First-principles data

Crystal, Case, Functional, Remark, Result
cluster of 3 Ru atoms on Si(111) with each top Si atom bonded to one CH3, most stable structure that is 3D or stands on the surface, r2SCAN+rVV10, -, shortest Ru-Ru distance within the cluster 2.32 Å; shortest distance to a surface H atom 2.16 Å; net Bader charge on the cluster 0.03 e; net Hirshfeld spin moment on the cluster 7.8 μB; adhesion energy against the free cluster frozen in this shape (positive if bound) 0.94 eV
cluster of 5 Ru atoms on TiN(111) where the next N layer is replaced in full by NH, most stable structure that is 3D or stands on the surface, r2SCAN+rVV10, an idealized termination, shortest Ru-Ru distance within the cluster 2.36 Å; shortest distance to a surface N atom 1.98 Å; net Bader charge on the cluster 0.59 e; net Hirshfeld spin moment on the cluster 7.1 μB; adhesion energy against the free cluster frozen in this shape (positive if bound) 4.84 eV